Simulation summary

At the DFT-HSE06 level, Ca-doped wurtzite ZnS with Ca on 16.7% of cation sites (0 GPa, Zn₄₀Ca₈S₄₈ quasirandom supercell, single configuration) (remark: not checked against measurements) shows an ε⊥^S (static, E ⊥ c) of 8.18, a static relative permittivity εr along c at constant strain of 9.15, an ε∞ (E ⊥ c) of 4.81 and an ε∞ parallel to c of 4.88.